DFT results

| Crystal | Symmetry | System | Method | Result |
|---|---|---|---|---|
| monoclinic Na3ScF6 | - | -2% (001) biaxial strain | PBEsol | E_strain 3.851 meV atom⁻¹; mean in-plane stress (negative in compression) -1.998 GPa |
| alpha-BiB3O6 | C2 | -1.6% uniaxial strain along [001] | PET-OMAD-S (machine-learned potential) | E_strain 1.102 meV atom⁻¹; σ_uniaxial (tensile > 0) -1.905 GPa |
| wurtzite CdS | - | (0001) plane strained biaxially by -2.4%, remaining dimensions unchanged | PBE | E_strain 13.44 meV atom⁻¹; mean in-plane stress (negative in compression) -3.270 GPa |
| MgSbF5 | P21/c | +1.6% biaxial strain in the (010) plane | PBE | E_strain 0.956 meV atom⁻¹; mean in-plane stress (negative in compression) 1.042 GPa |